Relaxed structures from a DFT study of an O vacancy holding one H in amorphous In-Sb oxide (In:Sb = 5:1)

They can include metastable forms and reference structures, such as a clean host or a free molecule. Learned potentials proposed many of the starting structures, and made any amorphous part.

A periodic cell (HIn50O99Sb10, charge +1), relaxed in r2SCAN:
160
Lattice="12.7472 0 0 0 12.7472 0 0 0 12.7472" pbc="T T T"
Sb 6.65 0.369 0.005
O 10.226 1.295 0.047
O 1.011 10.229 0.015
Sb 0.16 5.38 0.183
O 3.404 7.872 0.168
O 9.53 7.21 0.332
In 2.952 2.737 0.402
O 1.016 3.543 0.535
O 5.77 11.452 0.524
O 2.833 0.252 0.69
In 7.58 7.523 1.044
O 8.84 4.065 1.179
O 1.405 6.489 1.212
O 5.398 1.387 1.309
In 1.848 8.776 1.292
In 0.965 12.049 1.33
O 7.865 0.128 1.538
In 9.062 1.996 1.64
O 11.611 5.383 1.663
O 11.59 8.747 1.739
In 8.447 10.919 1.742
In 4.438 5.569 1.838
O 5.671 7.188 1.811
O 3.915 9.973 1.758
In 4.347 12.089 1.934
O 11.546 12.084 1.923
O 6.035 4.16 2.027
O 11.531 2.282 2.119
O 7.283 9.316 2.116
O 3.581 3.128 2.336
In 10.605 7.071 2.558
O 1.001 10.427 2.675
O 8.501 6.686 2.902
Sb 5.336 2.428 3.016
In 5.442 8.924 2.989
O 0.884 0.557 3.13
In 7.975 4.632 3.086
In 11.566 10.255 3.213
O 7.335 2.477 3.327
O 0.966 4.262 3.256
O 2.139 8.156 3.333
Sb 11.637 0.77 3.432
In 11.73 3.97 3.446
In 1.141 6.315 3.352
O 9.564 10.972 3.395
O 9.668 1.077 3.479
O 4.252 0.69 3.553
O 3.424 5.762 3.57
O 5.152 10.913 3.921
O 9.812 4.315 4.122
O 11.979 6.535 4.107
H 4.19 10.686 4.085
In 2.694 3.869 4.274
O 10.165 8.542 4.252
Sb 1.995 9.88 4.431
In 2.365 0.556 4.644
O 4.745 3.264 4.702
O 11.874 2.131 4.834
O 11.493 12.052 4.755
O 5.202 8.094 4.854
In 8.299 1.47 4.994
In 8.435 7.462 4.969
O 0.066 9.592 4.984
O 7.438 5.468 5.152
In 3.542 6.961 5.342
O 7.641 9.399 5.291
O 6.334 1.155 5.448
In 9.258 10.679 5.393
O 2.064 2.366 5.491
O 1.853 5.643 5.531
In 5.448 12.124 5.587
In 11.549 7.937 5.704
O 1.7 11.596 5.725
O 2.495 8.673 5.953
In 9.955 4.546 6.193
O 12.103 4.514 6.314
O 3.808 0.395 6.352
In 12.502 11.371 6.449
O 8.625 12.441 6.421
O 9.122 2.607 6.526
O 9.957 6.695 6.462
In 0.26 2.51 6.609
In 6.079 8.934 6.578
In 4.859 2.27 6.656
O 4.788 5.892 6.787
O 10.639 9.858 6.777
Sb 6.754 5.486 6.989
O 7.412 7.341 7.063
O 6.361 3.624 7.238
Sb 0.831 5.527 7.204
O 0.109 7.333 7.19
O 5.903 10.948 7.212
In 10.017 0.985 7.544
O 0.773 0.676 7.571
O 1.597 3.829 7.712
O 8.498 4.961 7.894
O 2.483 6.68 7.929
In 1.674 8.708 7.88
In 2.527 12.411 7.889
O 11.247 12.121 8.029
O 4.732 8.367 8.089
O 11.446 2.368 8.219
O 0.101 10.186 8.267
O 2.799 10.415 8.311
O 6.069 1.197 8.393
In 7.341 12.124 8.419
O 3.739 2.602 8.49
In 9.268 6.975 8.549
Sb 4.283 6.503 8.684
In 7.685 3.066 8.807
Sb 10.914 10.24 8.783
O 6.154 5.867 8.941
O 8.526 1.085 8.983
O 12.703 5.322 8.975
O 10.856 8.31 9.037
In 4.584 10.287 9.246
O 9.092 10.76 9.183
O 3.929 12.732 9.429
In 12.57 0.761 9.505
Sb 4.828 1.735 9.818
In 2.018 3.647 9.781
In 11.271 3.9 9.774
O 3.543 5.12 9.844
O 6.431 10.832 9.834
O 8.206 8.128 9.94
In 12.291 7.064 9.986
O 1.299 8.251 9.961
O 10.297 5.861 10.131
O 1.367 12.183 10.11
O 6.099 3.142 10.378
O 9.226 3.371 10.385
O 10.836 0.242 10.48
O 0.23 2.631 10.45
O 4.566 7.429 10.463
In 6.642 7.093 10.688
In 1.117 10.178 10.667
O 11.584 10.205 10.822
In 8.04 10.103 10.934
In 9.121 1.348 11.002
O 3.146 2.211 11.095
O 3.554 10.471 11.162
O 1.33 5.342 11.341
In 3.032 12.566 11.374
O 5.208 0.682 11.47
O 7.94 12.343 11.514
In 3.135 6.307 11.622
O 11.45 4.25 12.028
In 9.502 5.21 12.14
O 7.309 5.702 12.128
O 12.169 7.085 12.069
O 6.681 8.759 12.116
In 11.047 12.024 12.311
O 0.149 0.34 12.468
O 7.524 2.119 12.518
In 6.334 3.866 12.451
In 10.955 8.743 12.514
In 4.745 9.48 12.572
In 12.166 2.272 12.742
O 4.216 4.635 12.703
O 9.552 10.399 12.678

A periodic cell (HIn50O99Sb10, charge +1), relaxed in HSE06:
160
Lattice="12.7472 0 0 0 12.7472 0 0 0 12.7472" pbc="T T T"
Sb 6.643 0.347 0.001
O 10.215 1.317 0.027
In 12.159 2.283 0.001
O 1.002 10.152 0.022
Sb 0.123 5.434 0.185
O 9.493 7.189 0.225
O 3.455 7.839 0.199
In 2.918 3.002 0.337
O 5.773 11.442 0.515
O 0.955 3.601 0.573
O 2.818 0.013 0.698
In 7.625 7.548 1.034
O 8.814 4.032 1.174
O 1.31 6.575 1.237
In 1.912 8.768 1.313
In 0.933 11.989 1.329
O 5.432 1.305 1.361
O 7.902 0.099 1.49
In 9.047 1.969 1.625
O 11.584 5.399 1.664
O 11.403 8.776 1.749
In 8.518 10.919 1.743
O 5.751 7.201 1.84
O 3.978 9.927 1.785
In 4.508 5.621 1.86
In 4.356 12.062 1.941
O 11.513 12.072 1.946
O 6.025 4.132 2.01
O 11.548 2.255 2.112
O 7.32 9.339 2.079
O 3.571 3.079 2.294
In 10.615 7.058 2.616
O 0.954 10.349 2.657
O 8.524 6.67 2.89
Sb 5.315 2.404 2.997
In 5.521 8.938 3.01
O 0.868 0.494 3.134
In 8 4.609 3.082
In 11.546 10.253 3.232
O 7.299 2.466 3.348
O 0.962 4.295 3.265
Sb 11.638 0.755 3.43
In 11.742 3.932 3.409
In 1.148 6.332 3.364
O 2.176 8.15 3.367
O 9.549 10.959 3.442
O 9.671 1.099 3.47
O 4.244 0.665 3.567
O 3.441 5.744 3.557
O 5.157 10.908 3.931
O 9.853 4.367 4.111
O 12.015 6.589 4.125
H 4.205 10.67 4.076
In 2.693 3.858 4.246
O 10.16 8.521 4.3
Sb 1.986 9.884 4.43
In 2.345 0.548 4.643
O 4.72 3.213 4.68
O 11.899 2.131 4.808
O 11.49 12.062 4.756
O 5.179 8.116 4.851
In 8.3 1.448 4.994
In 8.452 7.428 4.979
O 0.061 9.604 4.993
O 7.433 5.46 5.142
In 3.531 6.978 5.325
O 7.642 9.354 5.269
O 2.021 2.365 5.44
In 9.223 10.659 5.424
O 6.361 1.131 5.52
O 1.869 5.651 5.532
In 5.403 12.142 5.571
In 11.553 7.936 5.73
O 1.669 11.645 5.79
O 2.472 8.677 5.955
In 9.983 4.527 6.187
O 3.8 0.422 6.364
O 12.119 4.521 6.353
In 12.473 11.344 6.433
O 8.641 12.434 6.445
O 9.194 2.583 6.463
O 9.964 6.67 6.471
In 0.263 2.514 6.614
In 6.087 8.932 6.562
In 4.883 2.26 6.683
O 4.804 5.906 6.771
O 10.627 9.868 6.784
Sb 6.758 5.478 6.976
O 7.409 7.322 7.045
O 6.372 3.622 7.242
Sb 0.857 5.532 7.204
O 0.112 7.32 7.206
O 5.927 10.951 7.152
In 10.023 0.994 7.576
O 0.828 0.768 7.678
O 1.62 3.838 7.684
O 8.488 4.946 7.879
O 2.502 6.699 7.914
In 1.676 8.724 7.879
In 2.523 12.4 7.879
O 11.268 12.128 8.02
O 4.756 8.36 8.074
O 11.441 2.391 8.232
O 0.088 10.177 8.25
O 2.823 10.419 8.316
O 6.034 1.195 8.446
In 7.312 12.159 8.382
O 3.772 2.653 8.512
In 9.267 6.968 8.532
Sb 4.295 6.505 8.659
Sb 10.916 10.25 8.778
In 7.651 3.107 8.862
O 6.149 5.859 8.922
O 8.5 1.132 8.968
O 0.041 5.319 9.005
O 10.839 8.324 9.025
O 9.11 10.779 9.183
In 4.589 10.218 9.258
O 3.853 0.051 9.468
In 12.602 0.769 9.547
In 2.028 3.659 9.743
In 11.296 3.905 9.768
O 3.517 5.161 9.829
O 6.434 10.829 9.767
Sb 4.796 1.752 9.855
In 12.273 7.071 9.943
O 8.184 8.12 9.898
O 1.276 8.26 9.945
O 10.319 5.841 10.064
O 1.346 12.141 10.192
O 6.079 3.146 10.41
O 9.219 3.388 10.414
O 4.583 7.433 10.428
O 10.833 0.281 10.465
O 0.247 2.651 10.463
In 6.648 7.081 10.676
In 1.059 10.155 10.693
O 11.562 10.213 10.8
In 8.024 10.105 10.886
In 9.102 1.355 10.992
O 3.153 2.299 11.127
O 3.622 10.422 11.162
O 1.365 5.352 11.418
In 3.059 12.49 11.403
O 5.183 0.697 11.495
O 7.909 12.357 11.478
In 3.142 6.354 11.592
O 11.445 4.277 12.025
O 12.136 7.095 12.025
In 9.488 5.188 12.097
O 7.311 5.67 12.081
O 6.695 8.751 12.09
In 11.021 12.046 12.282
O 0.101 0.336 12.509
O 7.496 2.097 12.523
In 6.361 3.862 12.472
In 10.918 8.732 12.507
In 4.781 9.469 12.6
O 9.554 10.422 12.646
O 4.235 4.726 12.722

A periodic cell (HIn50O99Sb10, charge +1), relaxed in r2SCAN:
160
Lattice="12.7472 0 0 0 12.7472 0 0 0 12.7472" pbc="T T T"
Sb 6.592 0.452 0.008
In 12.184 2.275 0.044
O 10.211 1.365 0.09
Sb 0.193 5.372 0.162
O 9.519 7.107 0.324
In 3.037 2.699 0.417
O 1.066 3.539 0.522
O 5.676 11.561 0.566
O 2.828 0.232 0.705
In 7.568 7.516 1.011
O 5.343 1.796 1.057
In 1.831 8.733 1.134
O 8.897 4.088 1.221
O 1.452 6.487 1.187
In 0.933 12.021 1.292
O 7.697 0.314 1.615
In 9.02 2.036 1.668
O 11.723 5.389 1.711
O 5.601 7.254 1.687
O 11.479 8.741 1.678
O 3.865 9.895 1.725
In 4.441 5.596 1.818
O 11.493 12.067 1.877
O 11.609 2.235 2.13
O 6.087 4.272 2.067
O 7.306 9.218 2.127
In 4.254 11.951 2.129
O 3.599 3.31 2.328
In 7.649 11.165 2.384
In 10.616 7.03 2.535
O 0.824 10.273 2.626
O 8.536 6.73 2.931
Sb 5.341 2.512 2.956
In 5.414 8.967 3
O 0.843 0.455 3.14
In 8.003 4.66 3.107
In 11.243 10.267 3.071
O 2.249 8.153 3.201
O 0.983 4.238 3.311
In 1.158 6.282 3.313
Sb 11.616 0.729 3.431
O 4.276 0.858 3.42
O 7.318 2.509 3.386
In 11.768 3.89 3.441
O 5.796 11.146 3.444
O 9.675 1.165 3.504
O 3.4 5.806 3.542
O 9.342 11.167 3.45
O 9.907 4.434 4.075
O 12.077 6.809 4.072
Sb 1.823 9.718 4.227
O 2.908 11.294 4.151
In 2.769 3.904 4.287
O 10.188 8.733 4.295
In 2.356 0.551 4.66
O 4.813 3.264 4.707
O 5.38 7.866 4.737
O 11.484 11.941 4.666
O 11.877 2.075 4.836
In 8.257 1.412 5.048
In 8.391 7.516 4.952
O 7.562 5.415 5.171
O 0.163 9.722 5.188
In 3.617 6.948 5.318
O 7.646 9.44 5.292
In 5.311 11.812 5.441
O 6.343 0.861 5.489
O 2.118 2.403 5.455
O 1.872 5.673 5.499
H 4.662 10.105 5.548
In 9.254 10.7 5.453
In 11.529 8.026 5.746
O 2.587 8.759 5.758
In 9.921 4.599 6.148
O 3.796 0.294 6.292
O 12.095 4.507 6.286
O 9.948 6.763 6.429
In 0.315 2.465 6.532
O 9.185 2.619 6.524
In 6.005 8.994 6.493
In 12.431 11.378 6.46
O 8.794 12.491 6.47
O 1.019 0.238 6.606
In 4.969 2.112 6.579
O 4.796 5.854 6.753
O 10.684 9.945 6.822
Sb 6.767 5.485 6.962
O 7.362 7.359 7.001
O 0.163 7.36 7.129
O 6.385 3.606 7.186
Sb 0.835 5.528 7.154
O 6.057 10.996 7.339
In 10.106 1.009 7.578
O 1.576 3.808 7.684
O 2.513 6.703 7.833
In 1.757 8.742 7.781
O 8.518 4.988 7.884
O 4.688 8.371 8.032
In 2.562 12.516 7.955
O 11.71 2.203 8.225
O 0.175 10.171 8.218
O 2.863 10.477 8.159
O 11.413 12.188 8.174
O 6.122 1.247 8.4
O 3.677 2.472 8.404
In 9.291 6.991 8.547
In 7.409 12.137 8.454
Sb 4.301 6.507 8.634
In 7.692 3.068 8.77
Sb 10.992 10.258 8.848
O 12.73 5.349 8.936
O 6.167 5.858 8.898
O 8.579 1.116 8.986
O 10.903 8.31 9.009
In 4.679 10.381 9.126
O 9.147 10.752 9.184
O 4.012 12.709 9.418
In 12.483 0.707 9.816
Sb 4.836 1.766 9.775
In 2.025 3.628 9.753
In 11.332 3.929 9.774
O 3.533 5.099 9.754
O 8.237 8.111 9.945
O 1.386 8.264 9.885
In 12.366 7.103 9.962
O 6.451 10.903 9.966
O 1.444 12.291 9.959
O 10.352 5.872 10.121
O 6.079 3.181 10.341
O 9.297 3.39 10.334
O 4.596 7.385 10.413
O 0.23 2.647 10.499
O 10.691 0.162 10.564
In 1.203 10.202 10.589
In 6.661 7.079 10.666
O 11.738 10.216 10.738
In 9.076 1.399 11.04
In 8.071 10.122 10.971
O 3.158 2.215 11.064
O 3.556 10.48 11.07
O 1.334 5.338 11.3
O 5.217 0.701 11.413
In 3.137 12.554 11.394
In 3.169 6.269 11.555
O 7.951 12.394 11.624
O 11.464 4.259 12.053
In 9.472 5.16 12.096
O 7.303 5.651 12.086
O 12.233 7.117 12.058
O 6.667 8.745 12.09
O 0.062 0.304 12.397
In 10.87 8.672 12.442
In 10.847 12.03 12.445
O 7.552 2.175 12.454
In 6.267 3.844 12.456
In 4.747 9.489 12.525
O 9.589 10.303 12.501
O 4.215 4.654 12.671
O 3.356 7.912 12.743
O 1.112 10.301 12.704

A periodic cell (HIn50O99Sb10, charge +1), relaxed in HSE06:
160
Lattice="12.7472 0 0 0 12.7472 0 0 0 12.7472" pbc="T T T"
In 12.166 2.249 0.018
O 10.214 1.31 0.08
Sb 0.165 5.397 0.183
O 9.387 7.008 0.222
In 2.986 2.809 0.393
O 1.012 3.549 0.544
O 5.659 11.569 0.551
O 2.807 0.139 0.709
In 7.563 7.532 1.047
O 5.385 1.792 1.062
In 1.897 8.736 1.135
O 1.381 6.548 1.213
O 8.913 4.017 1.258
In 0.902 11.975 1.291
O 7.697 0.275 1.605
In 9.025 1.969 1.653
O 11.697 5.406 1.726
O 5.624 7.238 1.721
O 3.89 9.884 1.703
O 11.271 8.695 1.762
In 4.488 5.582 1.86
O 11.475 12.031 1.894
O 11.622 2.198 2.102
O 6.098 4.248 2.086
O 7.261 9.26 2.087
In 4.243 11.944 2.106
O 3.606 3.287 2.314
In 7.623 11.179 2.467
O 0.802 10.192 2.595
In 10.624 6.968 2.729
Sb 5.342 2.487 2.949
O 8.52 6.725 2.944
In 5.393 8.97 2.995
O 0.834 0.406 3.137
In 8.033 4.633 3.113
In 11.188 10.26 3.105
O 2.307 8.157 3.216
O 0.98 4.274 3.323
In 1.185 6.299 3.326
Sb 11.622 0.703 3.405
O 4.28 0.841 3.399
O 7.309 2.491 3.399
In 11.782 3.843 3.383
O 9.686 1.16 3.495
O 5.76 11.14 3.458
O 9.301 11.14 3.537
O 3.41 5.789 3.553
O 9.989 4.577 4.054
O 12.164 6.882 4.141
O 2.851 11.271 4.149
Sb 1.787 9.699 4.218
In 2.77 3.894 4.27
O 10.165 8.674 4.351
In 2.36 0.538 4.646
O 4.799 3.222 4.695
O 5.326 7.905 4.739
O 11.464 11.959 4.665
O 11.899 2.081 4.779
In 8.269 1.401 5.044
In 8.385 7.511 4.985
O 0.119 9.743 5.147
O 7.588 5.389 5.181
In 3.598 6.959 5.33
O 7.63 9.433 5.305
O 2.077 2.39 5.388
O 6.36 0.841 5.492
O 1.883 5.68 5.519
In 9.207 10.706 5.535
In 5.306 11.809 5.461
H 4.622 10.125 5.589
In 11.538 8.053 5.802
O 2.52 8.752 5.763
In 9.941 4.612 6.141
O 3.799 0.309 6.287
O 9.26 2.622 6.432
O 12.096 4.528 6.351
In 12.436 11.415 6.418
In 0.306 2.485 6.493
O 9.96 6.769 6.479
In 5.988 8.998 6.492
O 8.783 12.514 6.515
O 1.04 0.247 6.613
In 5.006 2.096 6.583
O 4.809 5.872 6.752
O 10.661 9.943 6.833
Sb 6.772 5.478 6.959
O 7.339 7.342 6.963
O 6.393 3.603 7.199
Sb 0.858 5.531 7.171
O 0.142 7.343 7.195
O 6.078 11.001 7.344
In 10.085 1.06 7.612
O 1.597 3.8 7.636
O 2.537 6.735 7.833
In 1.744 8.76 7.793
O 8.509 4.98 7.885
In 2.578 12.496 7.947
O 4.726 8.373 8.057
O 0.167 10.191 8.11
O 11.409 12.229 8.109
O 11.722 2.235 8.206
O 2.884 10.471 8.182
O 6.097 1.235 8.407
O 3.69 2.483 8.424
In 7.406 12.174 8.459
Sb 4.316 6.514 8.629
In 9.34 7.001 8.553
In 7.653 3.15 8.849
Sb 11.02 10.33 8.821
O 6.163 5.84 8.884
O 8.542 1.215 8.988
O 0.131 5.337 8.998
O 10.892 8.407 9.136
In 4.7 10.381 9.13
O 9.171 10.809 9.167
O 4.004 12.718 9.431
In 12.524 0.733 9.739
In 2.047 3.627 9.7
O 3.509 5.123 9.742
Sb 4.827 1.754 9.78
In 11.383 3.945 9.775
In 12.368 7.111 9.946
O 8.194 8.076 9.887
O 1.334 8.328 9.879
O 1.472 12.328 9.944
O 10.435 5.865 10.019
O 6.471 10.906 9.953
O 6.052 3.167 10.355
O 9.304 3.446 10.403
O 4.619 7.349 10.41
O 10.718 0.338 10.495
O 0.266 2.66 10.471
In 1.214 10.25 10.603
O 11.823 10.537 10.615
In 6.673 7.02 10.681
In 8.089 10.062 10.889
In 9.063 1.427 11.049
O 3.171 2.239 11.087
O 3.587 10.485 11.073
O 5.227 0.709 11.415
O 1.354 5.362 11.384
In 3.164 12.553 11.413
In 3.19 6.263 11.559
O 7.964 12.395 11.611
O 7.273 5.534 12.028
O 12.184 7.109 12.046
O 11.463 4.266 12.059
In 9.426 5.047 12.101
O 6.676 8.71 12.071
O 9.675 10.239 12.328
In 10.906 11.985 12.261
O 0.054 0.283 12.406
O 7.548 2.151 12.452
In 6.23 3.782 12.482
In 10.759 8.521 12.544
In 4.774 9.484 12.51
Sb 6.605 0.425 12.744
O 4.21 4.668 12.707
O 3.394 7.897 12.742
O 1.114 10.265 12.702
